{"compound": "TaNi4Be", "space_group": "P4/nmm", "method": "r2SCAN", "ΔE_f [eV atom⁻¹]": -0.38}